DFT results

crystal & symmetry & system & theory & remark & result \\
\hline
UPd2Si2 & Fmmm & Co substituting for Pd, 1 in 12 & DFT-PBEsol & - & lattice constant a 5.626 Å; lattice constant b 5.637 Å; lattice constant c 10.21 Å; mean distance from the doped site to its 4 nearest neighbours 2.342 Å; change in volume per atom -1.202 % \\
orthorhombic Hf₆ReW₂Pt₃ & Cmmm, #65 & - & hybrid DFT (HSE06) & - & energy of formation -0.67 eV per atom \\
trigonal MgZn₂P₂ & P3̄m1, #164 & - & LAK & - & theoretical smallest direct gap 2.099 eV \\
orthorhombic Pd₅Cu₂Sb & Fmmm, #69 & gallium substitutional on antimony, 1 in 4 & r2SCAN+SOC & - & density of states within about 0.4 eV of the Fermi level 0.492 states/eV per atom \\
tetragonal perovskite PbTiO₃ & - & - & mBEEF & - & theoretical widest gap near the Fermi level 2.228 eV; theoretical gap between filled and empty levels 2.228 eV \\
monoclinic Au₃InBi₂ & C2/m, #12 & magnesium substitutional on indium, 1 in 6 & optB88-vdW & doubtful & density of states within about 0.4 eV of the Fermi level 0.333 states/eV per atom \\
Hf3V8Mo & Cm & neutral V vacancy (site 2 of 4), 36-atom cell & DFT (r2SCAN) & - & mean outward shift of the defect site's first shell of neighbours 0.014 Å; largest shift of a host atom 0.279 Å \\
trigonal Ag₂Ti₂HfS₆ & P3̄1m, #162 & neutral sulfur antisite on the silver site, 33-atom cell & DFT-PBEsol & - & density of states within about 0.4 eV of the Fermi level 0.458 states/eV per atom \\
(112̄0)-oriented rhombohedral CaYSeS surface & R3m, #160 & 9.9 Å film & r2SCAN+rVV10 & - & theoretical band gap 0.00 eV \\
trigonal Y₃Ir₂AgIn₃ & P31m, #157 & zinc substitutional on iridium, 1 in 6 & PET-MAD-S 1.6 (machine-learned potential) & - & substitution energy 0.38 eV \\
monoclinic YSc₂WHf₃N₈ & C2/m, #12 & - & DFT-PBEsol & - & volume 12.1 Å³ per atom \\
cubic La₃CSb & Pm3̄m, #221 & - & hybrid DFT (HSE06) & - & density of states within about 0.4 eV of the Fermi level 0.575 states/eV per atom \\
hexagonal Ta₂WMoSe₈ & P6̄m2, #187 & phosphorus substitutional on selenium (site 2 of 4), 1 in 32 & r2SCAN+D3(BJ) & - & substitution energy 1.30 eV \\
monoclinic ordered In₀.₆Ga₀.₄Te & C2/m, #12 & - & DFT (r2SCAN) & - & lattice constant a 14.25 Å; lattice constant b 4.309 Å; lattice constant c 10.60 Å; β of the conventional cell 119.4 ° \\
orthorhombic SnTeS₄ & Pmn2₁, #31 & 2D sheet, 4 layers & DFT (LDA) & doubtful & mean electron mass 0.47 electron masses \\
Co3Pd3Ni & R3m & (11-20) surface, 5.2 Å film & PET-OMat-S (machine-learned potential) & - & surface energy 1.76 J/m² \\
tetragonal ordered PbS₀.₆Se₀.₄ & I4/mmm, #139 & - & hybrid DFT (HSE06) & - & lattice constant a 4.283 Å; lattice constant c 30.23 Å; density 7.728 g/cm³; mean distance to the nearest neighbour 2.985 Å; shortest distance between two atoms 2.958 Å \\
monoclinic CsAlTe₂ & C2/c, #15 & - & PBEsol+D3(BJ) & - & theoretical band gap 1.98 eV \\
Co2Ni3Al2 & C2/m & - & DFT (r2SCAN) & - & density of states within about 0.2 eV of the Fermi level 0.640 states/eV per atom; spin polarisation near the Fermi level -44.48 %; largest spin moment on one atom 1.750 μB \\
Ti2TaSiGe5 & C2 & - & DFT (r2SCAN) & - & bulk modulus 143 GPa \\
orthorhombic InCrS₃ & Cmc2₁, #36 & 2D sheet, 1 layer & PBEsol+DMFT & - & largest lasting moment of a d shell in the paramagnet 3.146 μB; largest instantaneous moment of a d shell 3.349 μB \\
(101̄0)-oriented hexagonal Hf₃IrAu₂Al₃ surface & P6̄2m, #189 & 17.3 Å film & SG4 & doubtful: it includes the strain energy of another functional's geometry & surface energy 2.14 J/m² \\
rhombohedral Ba₃Be₃As₂PH₃ & R3, #146 & - & SevenNet-l3i5 (machine-learned potential) & - & volume 18.8 Å³ per atom \\
(001)-oriented monoclinic NiCo₂Se₄ surface & - & 15.8 Å film & DFT-PBEsol & - & work function 5.13 eV \\